## CF2C(O)O/Ir(111) adsorption system
rev-vdW-DF2 results
nearest-neighbour O_ads–Ir_surf distance: 2.11 angstrom
nearest-neighbour C_ads–Ir_surf distance: 2.10 angstrom
internal O-C bond length of the adsorbate: 1.29 angstrom
C–C bond length in the adsorbate: 1.53 angstrom
internal C-F bond length of the adsorbate: 1.36 angstrom